Simulation summary

When Nb₆PtSn (Pm3̄) is calculated with r²SCAN, the calculated band gap is 0.00 eV. We ran r²SCAN+rVV10 on SrLa₂SbN (P4/mmm) and found that its calculated band gap is 0.00 eV. We ran HSE on SrMnPdAs2 (I-4m2) and found that its calculated band gap is 0.00 eV. When C₇H₁₉Cl₂CuN₃ (P1̄) is calculated with HSE, the calculated band gap is 3.38 eV. When KCoO₂ (P4/nmm) is calculated with HSE, the calculated band gap is 3.23 eV. When MnAu2Br6 (C2/c) is calculated with r²SCAN+U+rVV10, the calculated band gap is 0.00 eV. We ran HSE on Ba3InNb2O9 (P-3m1) and found that its calculated band gap is 0.00 eV. We ran HSE on Ba₂UTiS₆ (C2/m) and found that its calculated band gap is 0.83 eV. When VPd₇ (I4/mmm) is calculated with r²SCAN, the calculated band gap is 0.00 eV. We ran HSE on ordered Hg₀.₅Cd₀.₅Br (R3̄m) and found that its calculated band gap is 2.07 eV. We ran HSE on Co₂Ni (I4₁/amd) and found that its calculated band gap is 0.00 eV. When BaMgSbH (P3m1) is calculated with HSE, the calculated band gap is 2.26 eV. When C₁₃H₁₆N₂O₆S (P1) is calculated with HSE, the calculated band gap is 3.52 eV. When RhIrSe₆ (P1̄) is calculated with HSE, the calculated band gap is 0.44 eV. When Sn₃O₄ (P4₂/mbc) is calculated with HSE, the calculated band gap is 2.35 eV. When Sn3O4 (phase not stated) is measured, the optical gap is 2.62 eV (hydrothermally grown microspheres). When Tl₃Np₃GeS₈ (R3̄m) is calculated with HSE, the calculated band gap is 1.03 eV. When InAlP2 (I-42d) is calculated with HSE, the calculated band gap is 2.35 eV. In the lab, Al0.5In0.5P (alloy, F-43m) shows a smallest direct gap of 2.61 eV (film, 6e+17 carriers per cm³, p-type cladding layer in laser structure, photoreflectance). When Rb₂Co₂PdS₄ (C2/m) is calculated with HSE, the calculated band gap is 2.05 eV. When YFe (P6₃/mmc) is calculated with r²SCAN+rVV10, the calculated band gap is 0.00 eV. When NaTlB₂Br₈ (R3̄) is calculated with HSE, the calculated band gap is 5.53 eV. When PdPt₂Bi₂ (R3̄m) is calculated with HSE, the calculated band gap is 0.00 eV. We ran HSE on Ni3PtO (Pm-3m) and found that its calculated band gap is 0.00 eV. We ran r²SCAN on HgMn(SCN)4 (I-4) and found that its calculated band gap is 2.40 eV. We ran r²SCAN on Tl₂CoNp₃O₁₂ (C2/m) and found that its calculated band gap is 0.67 eV. We ran HSE on Ag2SeBr8 (P-1) and found that its calculated band gap is 1.68 eV. When Ag6IF12 (R-3) is calculated with r²SCAN, the calculated band gap is 0.00 eV. When NaUO₂(CO₃) (Pmn2₁) is calculated with HSE, the calculated band gap is 3.44 eV. We ran r²SCAN on K₄NaZn₃F₁₂ (Im3̄m) and found that its calculated band gap is 0.00 eV. When K₂CuNbS₄ (Fddd) is calculated with HSE, the calculated band gap is 2.40 eV. When Na₂Ni₂MnO₆ (C2/m) is calculated with HSE, the calculated band gap is 2.40 eV. When ordered PuBr₁.₅Cl₀.₅ (C2/m) is calculated with r²SCAN+rVV10, the calculated band gap is 0.00 eV. When Na₂Y₂HfSe₆ (C2/m) is calculated with HSE, the calculated band gap is 2.27 eV.